Crystal	Symmetry	Case	Method	Result
YTaN2	Pnma	(010) surface, 8.0 Å film	DFT (PBEsol)	specific surface energy 2.24 J m⁻²
tetragonal MnN	-	substitutional Zn on the Mn site (Zn_Mn), 1 out of 16	DFT (r2SCAN)	lattice parameter a 2.976 Å; cell parameter along the c axis 4.165 Å; ⟨d⟩ from the doped site to its 6 NNs 2.167 Å; ΔV/V (per-atom volumes) 0.260 %